Computed values

Calculations on Tl2PdI4Br2 (Pc) with HSE06 hybrid DFT yield a theoretical smallest direct gap of 0.99 eV.

With HSE06 hybrid DFT, we obtain for Rb2LiInI6 (R-3) a theoretical smallest direct gap of 1.96 eV.

Calculations on galena (lead sulfide) (Fm-3m) with HSE06 hybrid DFT yield a theoretical smallest direct gap of 0.87 eV. When it is measured, the smallest direct gap is 0.41 eV (rocksalt, 300 K).

Calculations on NaMnSb (P4/nmm) with GGA-PBE yield a theoretical smallest direct gap of 0.68 eV.